single Nb atom on defective monolayer h-BN (free-standing, 4-atom vacancy: one N and its three first neighbours)
functional: HSE06+rVV10 on r2SCAN+rVV10 geometries
remark: the same calculation in r2SCAN+rVV10 missed its lab check
maximum binding energy over all sites, relative to the free atom (positive = bound): 12.79 eV
most favourable site energy, adatom on the perfect sheet taken as zero: -11.87 eV

isolated Mo atom on free-standing monolayer 1H-MoS2 with one ring bounded by three vacant S columns
functional: HSE06+rVV10 on r2SCAN+rVV10 geometries
remark: the same calculation in r2SCAN+rVV10 missed its lab check
maximum binding energy over all sites, relative to the free atom (positive = bound): 5.24 eV
transition-state energy relative to the isolated atom, for passage through the sheet: -3.35 eV
most favourable site energy, adatom on the perfect sheet taken as zero: -4.03 eV
energy at the through-sheet saddle point with respect to an adatom on the defect-free sheet: -2.14 eV

one Zr atom on free-standing graphene with a six-atom hole (one ring) whose 6 rim atoms each carry one H
functional: r2SCAN+rVV10
remark: this method missed its lab check; a site away from the opening is lower
maximum binding energy over all sites, relative to the free atom (positive = bound): 2.24 eV
formation energy at the most stable site, referenced to bulk Zr: 3.72 eV
most favourable site energy, adatom on the perfect sheet taken as zero: -0.37 eV

Co adatom on free-standing single-layer hexagonal BN with a four-atom vacancy (one N plus its three nearest neighbours) and 6 O-substituted rim atoms
functional: r2SCAN+rVV10
remark: this method missed its lab check
maximum binding energy over all sites, relative to the free atom (positive = bound): 0.71 eV
transition-state energy relative to the isolated atom, for passage through the sheet: -0.02 eV
formation energy at the most stable site, referenced to bulk Co: 4.18 eV
energy change on moving one Co atom from the bulk to the transition state for crossing the sheet: 4.88 eV
most favourable site energy, adatom on the perfect sheet taken as zero: 0.05 eV
energy at the through-sheet saddle point with respect to an adatom on the defect-free sheet: 0.74 eV

single Li adatom on a free-standing pristine 1T-TiS2 monolayer
functional: rev-vdW-DF2 on r2SCAN+rVV10 geometries
remark: the same calculation in r2SCAN+rVV10 missed its lab check
maximum binding energy over all sites, relative to the free atom (positive = bound): 3.40 eV
transition-state energy relative to the isolated atom, for passage through the sheet: -0.34 eV

single Mg adatom on a free-standing pristine InSe monolayer
functional: HSE06+rVV10 on r2SCAN+rVV10 geometries
remark: the same calculation in r2SCAN+rVV10 missed its lab check
maximum binding energy over all sites, relative to the free atom (positive = bound): 0.75 eV

one Y atom on free-standing graphene with a four-atom hole (one C and its three neighbours) whose 6 rim atoms each carry one H
functional: RPBE on r2SCAN+rVV10 geometries
remark: the same calculation in r2SCAN+rVV10 missed its lab check
maximum binding energy over all sites, relative to the free atom (positive = bound): 2.83 eV
transition-state energy relative to the isolated atom, for passage through the sheet: -2.24 eV
most favourable site energy, adatom on the perfect sheet taken as zero: -1.88 eV
energy at the through-sheet saddle point with respect to an adatom on the defect-free sheet: -1.29 eV

lone Rh adatom on a suspended 1T-PtSe2 sheet, one layer thick, with a single Pt vacancy
functional: rev-vdW-DF2 on r2SCAN+rVV10 geometries
remark: the same calculation in r2SCAN+rVV10 missed its lab check; a much deeper state that heals the lattice may be missing; a lower state that displaces an atom of the sheet isn't counted
maximum binding energy over all sites, relative to the free atom (positive = bound): 6.32 eV
most favourable site energy, adatom on the perfect sheet taken as zero: -2.99 eV

lone Ag atom on a substrate-free pristine hexagonal bilayer SiO2 membrane
functional: HSE06+rVV10 on r2SCAN+rVV10 geometries
remark: the same calculation in r2SCAN+rVV10 missed its lab check
maximum binding energy over all sites, relative to the free atom (positive = bound): 0.10 eV
transition-state energy relative to the isolated atom, for passage through the sheet: 0.53 eV

one Sb atom on free-standing monolayer 1H-MoS2 with O in place of one S of the upper face
functional: r2SCAN+rVV10
remark: this method missed its lab check
maximum binding energy over all sites, relative to the free atom (positive = bound): 0.39 eV
transition-state energy relative to the isolated atom, for passage through the sheet: 5.89 eV
formation energy at the most stable site, referenced to bulk Sb: 2.40 eV
energy change on moving one Sb atom from the bulk to the transition state for crossing the sheet: 8.68 eV
most favourable site energy, adatom on the perfect sheet taken as zero: -0.12 eV
energy at the through-sheet saddle point with respect to an adatom on the defect-free sheet: 6.17 eV

Cu in Fm-3m, Ru-Cl pair (Ru on Cu's site and Cl on Cu's site), 108-site supercell, 2.38 Å apart, on lattice sites 2.53 Å apart, sharing 4 host neighbours
functional: DFT-r2SCAN
remark: this method missed its lab check on indium's pairs in Cu and Ag; the interaction reaches far, so further shells and periodic images may matter
E_bind (> 0 attractive, < 0 repulsive): -0.004 eV

individual Mo atom on a free-standing 1H-WSe2 membrane with a defect cut from its upper face by removing one W and three Se atoms bonded to it
functional: RPBE on r2SCAN+rVV10 geometries
remark: the same calculation in r2SCAN+rVV10 missed its lab check
maximum binding energy over all sites, relative to the free atom (positive = bound): 6.61 eV
transition-state energy relative to the isolated atom, for passage through the sheet: -5.16 eV
most favourable site energy, adatom on the perfect sheet taken as zero: -6.36 eV
energy at the through-sheet saddle point with respect to an adatom on the defect-free sheet: -4.91 eV

Au single atom on pristine 1H-phase MoTe2 monolayer, free-standing
functional: r2SCAN+rVV10
remark: this method missed its lab check
maximum binding energy over all sites, relative to the free atom (positive = bound): 1.39 eV
transition-state energy relative to the isolated atom, for passage through the sheet: 0.56 eV
formation energy at the most stable site, referenced to bulk Au: 2.42 eV
energy change on moving one Au atom from the bulk to the transition state for crossing the sheet: 4.37 eV

Sb adatom on a free-standing 1T-PtSe2 monolayer containing a single top-layer Se vacancy
functional: HSE06+rVV10 on r2SCAN+rVV10 geometries
remark: the same calculation in r2SCAN+rVV10 missed its lab check; may not be converged
maximum binding energy over all sites, relative to the free atom (positive = bound): 4.13 eV
transition-state energy relative to the isolated atom, for passage through the sheet: -0.64 eV
most favourable site energy, adatom on the perfect sheet taken as zero: -2.92 eV
energy at the through-sheet saddle point with respect to an adatom on the defect-free sheet: 0.58 eV

one W atom on suspended single-layer 1H-WSe2 with a pair of neighbouring V_Se in the upper face
functional: rev-vdW-DF2 on r2SCAN+rVV10 geometries
remark: the same calculation in r2SCAN+rVV10 missed its lab check
maximum binding energy over all sites, relative to the free atom (positive = bound): 6.21 eV
transition-state energy relative to the isolated atom, for passage through the sheet: -4.47 eV
most favourable site energy, adatom on the perfect sheet taken as zero: -4.89 eV
energy at the through-sheet saddle point with respect to an adatom on the defect-free sheet: -3.15 eV

single Hf adatom on suspended graphene with a six-atom vacancy formed by removing one hexagonal ring
functional: r2SCAN+rVV10
remark: this method missed its lab check
maximum binding energy over all sites, relative to the free atom (positive = bound): 10.25 eV
formation energy at the most stable site, referenced to bulk Hf: -3.56 eV
most favourable site energy, adatom on the perfect sheet taken as zero: -8.61 eV